First-principles data

## SrCaN (No. 13), superlattice period 2 + 2
PBEsol results
D(E) averaged from about 0.4 eV below to about 0.4 eV above EF: 0.317 states/eV per atom